Computed values

MEAM (force field) run on CoNi₃Al₄ (Pmmm), under biaxial strain of +2% in the (100) plane, other dimensions fixed finished: strain energy E_s = 9.866 meV/atom, mean biaxial stress (tension positive) = 6.296 GPa
HSE06 hybrid DFT run on TlNaBi₂Ti₄O₁₂ (Amm2) finished: cell volume per atom = 14 Å³ per atom
optB88-vdW run on ZnFe₂Se₄ (C2/m) finished: calculated bandgap = 0.0 eV
HSE06 hybrid DFT run on chalcopyrite CuBSe₂ (I4̄2d), under 3 GPa pressure finished: relative volume variation = -2.941 %
r2SCAN meta-GGA run on CuOF (C2/m) (remark: doubtful) finished: density = 4.568 g/cm^3, mean nearest-neighbor separation = 1.709 Å, lattice constant a = 4.263 Å, cell parameter along the b axis = 4.980 Å, unit-cell edge length c = 6.933 Å, angle β between the conventional lattice vectors a and c = 103.2 degrees
DFT-LDA run on L12 VRh₃, -1.6% equibiaxial strain in (001) (remark: doubtful: the average over energy may be far from the value at the Fermi level itself, and can even change the other way) finished: density of states within about 0.2 eV of the Fermi energy = 0.609 states/eV per atom
LDA+SOC run on Co2CuAl (P4/mmm) finished: magnetic moment = 0.4 μB per atom
r2SCAN-L run on HfTiCSi (Pm), +3% equibiaxial strain in (100) finished: density of states within about 0.2 eV of the Fermi energy = 0.413 states/eV per atom
DFT (PBEsol) run on Ni₃Pt₄Cu (P4/mmm) finished: lattice constant a = 2.694 Å, unit-cell edge length c = 14.27 Å, density = 16.36 g/cm^3, mean nearest-neighbor separation = 2.601 Å, minimum distance from Pt to its nearest neighbors = 2.591 Å, longest Pt bond length in the first coordination shell = 2.694 Å
r2SCAN+D3(BJ) run on TaNbWS₆ (Cm) finished: density = 6.206 g/cm^3, mean nearest-neighbor separation = 2.417 Å, lattice constant a = 12.24 Å, cell parameter along the b axis = 3.347 Å, unit-cell edge length c = 9.759 Å, angle β between the conventional lattice vectors a and c = 119.5 degrees
r2SCAN+D3(BJ) run on C4H3N3 (Pc) (remark: doubtful) finished: reciprocal of the direction-averaged inverse hole effective mass = 5.724 mₑ
SG4 run on Na₆PO₅Br (F4̄3m) (remark: without LO-TO splitting) finished: highest Γ-point phonon frequency = 971 cm-1
PET-MAD-S 1.6 (machine-learned potential) run on Pb₅SnS₅Se (Pm) finished: G_H = 18.71 GPa, isotropic Young's modulus in the Voigt–Reuss–Hill (VRH) scheme = 48.37 GPa, Poisson's ratio ν_H in the Hill approximation = 0.293, isotropic aggregate V_P = 3.000 km s⁻¹, speed of sound (shear waves, polycrystal) = 1.623 km s⁻¹, elastic Debye temperature θ_D = 179.4 K
PET-OMat-S (machine-learned potential) run on Fe2Pt2CuNi2 (C2/m) finished: cell volume per atom = 12 Å³ per atom
DFT (PBEsol) run on Ag3TeSe3Br (R3m) finished: G_H = 4.49 GPa, isotropic Young's modulus in the Voigt–Reuss–Hill (VRH) scheme = 12.96 GPa, elastic constant C11 = 57.93 GPa, elastic constant C12 = 33.03 GPa, elastic constant C13 = 30.58 GPa
DFT (PBEsol) run on Ti₄GaSiC₂ (P6̄m2), in the unit cell of Ti₄CdSiC₂ finished: calculated bandgap = 0.0 eV
LC-ωPBE run on SiF4 (C2/c) finished: calculated bandgap = 16.1 eV
r2SCAN+rVV10 run on Co₂PdSiO₄ (Fmm2) finished: magnetic moment = 0.8 μB per atom
LAK run on PdGe (Cmcm) finished: density of states within about 0.2 eV of the Fermi energy = 0.403 states/eV per atom
DFT-LDA run on GaMnIr₂ (P4/mmm), parallel (FM) spin order finished: magnetic moment = 1.0 μB per atom
RS-DDH run on CoI₃ (C2/m) finished: calculated bandgap = 1.3 eV
DFT (PBEsol) run on Co₂Pt₂Cu₃ (R3m) finished: lattice constant a = 2.627 Å, unit-cell edge length c = 43.78 Å, density = 13.30 g/cm^3, mean nearest-neighbor separation = 2.547 Å
PBE0 run on CaNi₃SiGe₃O₁₂ (R3̄) finished: magnetic moment = 0.3 μB per atom
DFT-LDA run on hcp nickel, -2% equibiaxial strain in (101̄0) finished: lowest optical-branch frequency at the BZ center (negative for an imaginary mode) = 156.4 cm-1
r2SCAN meta-GGA run on Ag9InSn2 (P-6m2) finished: cell volume per atom = 19 Å³ per atom
r2SCAN meta-GGA run on In₄Sn₄SbP₃ (P4̄3m) (remark: doubtful) finished: density of states within about 0.4 eV of the Fermi energy = 0.369 states/eV per atom
PBEsol+DMFT run on Fe₃Co₅Pd₂ (P3m1) finished: calculated bandgap = 0.0 eV
r2SCAN+rVV10 run on IrSnTe (P2₁/c) finished: 50th-percentile optical transition energy = 3.100 eV
DFT (PBEsol) run on CsMg₄SbP₂ (P4/mmm) finished: G_H = 15.81 GPa, isotropic Young's modulus in the Voigt–Reuss–Hill (VRH) scheme = 39.77 GPa, elastic constant C11 = 75.08 GPa, elastic constant C12 = 12.64 GPa, elastic constant C13 = 10.70 GPa
PET-MAD-S 1.6 (machine-learned potential) run on In₄Sn₄BiSb₃ (Pm) finished: cell volume per atom = 30 Å³ per atom
PBEsol+DMFT run on TaRuAgO₆ (P312) finished: highest long-lived on-site d-electron moment in the paramagnetic (PM) phase = 1.514 μB, maximum instantaneous local moment of a d shell = 2.142 μB
DFT-LDA run on SnHfS2Se2, sheet (remark: doubtful) finished: electron work function = 6.2 eV